Computed values

With r²SCAN+rVV10, we obtain for tetragonal CuNa₂S₄V in P4̄2m, tetragonal a formation energy of -0.98 eV/atom.
With PET-OMAD, Reuss's bound at 300 K (on a structure that the potential relaxed and DFT didn't), we obtain for Hf2N in P-3m1 a Reuss bulk modulus at 300 K by a learned potential of 164 GPa.
With HSE06 hybrid DFT, we obtain for monoclinic H₂LaLiO₃ in P2₁, monoclinic a static dielectric constant of 10.6.
Calculations on PdZnAs in F-43m with r2SCAN meta-GGA yield a formation energy of -0.30 eV/atom.
Calculations on tetragonal AlCaDyO₄ in I4mm, tetragonal with r2SCAN meta-GGA (remark: 4f levels left out) yield a calculated least direct gap of 4.71 eV.
With PBEsol, harmonic, we obtain for tetragonal potassium hexachlorohafnate in I4/m, tetragonal a lowest optical phonon at Γ (negative if imaginary) by PBEsol of 13 cm⁻¹, a highest phonon at Γ without the LO shift by PBEsol of 327 cm⁻¹, a lowest phonon among the waves that double the cell (negative if imaginary) by PBEsol of -14 cm⁻¹, a most imaginary phonon (negative, or 0 if there is none) by PBEsol of -14 cm⁻¹ and a top of the phonon spectrum by PBEsol of 327 cm⁻¹.
With r²SCAN+rVV10, we obtain for NiP in Pbca a formation energy of -0.48 eV/atom.
Calculations on tetragonal AlNaO₈Si₃ in P4̄, tetragonal with r2SCAN meta-GGA yield a formation energy of -2.98 eV/atom. Experimentally, AlNaO8Si3 (high albite, P-1) has a formation enthalpy of -3921 kJ/mol (298 K).
With Boltzmann equation in PET-OMat, on a structure that the potential relaxed and DFT didn't, we obtain for LiCePO in R-3m (temperature: 300) a share of the lattice thermal conductivity that is tunnelling between modes at 300 K by the Boltzmann equation in a learned potential of 3 %, a share of the heat-carrying phonons' scattering that is by four-phonon collisions at 300 K by the Boltzmann equation in a learned potential of 5 % and a free path beyond which half of the heat is carried at 300 K by the Boltzmann equation in a learned potential of 44.0 nm.
Calculations on HeAs2Se3 in Pmn21 with HSE06 hybrid DFT yield a calculated band gap of 2.36 eV.
With PBEsol, harmonic, we obtain for ScIr3B in Pm-3m (element: Ir) a lowest optical phonon at Γ (negative if imaginary) by PBEsol of 101 cm⁻¹, a highest phonon at Γ without the LO shift by PBEsol of 647 cm⁻¹, a lowest phonon among the waves that double the cell (negative if imaginary) by PBEsol of 78 cm⁻¹, a most imaginary phonon (negative, or 0 if there is none) by PBEsol of 0 cm⁻¹, a top of the phonon spectrum by PBEsol of 789 cm⁻¹ and a mean phonon frequency by PBEsol of 254 cm⁻¹.
With DFT (PBEsol), we obtain for tetragonal Al₂BaPd₂ in P4/nmm, tetragonal a magnetic moment of 0.00 μB/atom.